* cubic copper (#225), decohesion at a (100) layer of titanium atoms substituting for copper, 3.92 Ti per nm² or 1 per 4 primitive cells of the plane, neutral cell, cut between atomic planes 1.79 Å apart: r²SCAN+rVV10 on r²SCAN geometries (remark: not checked against measurements) change in unrelaxed cleavage energy per Ti atom with respect to the pristine crystal 0.29 eV, peak cohesive stress in unrelaxed cleavage, approximated by the stress at r2SCAN's peak-stress opening 25.4 GPa, peak traction change Δσ$_{max}$/σ$_{max}$,0 relative to the pure crystal (estimated at the r²SCAN peak opening) 0.6 %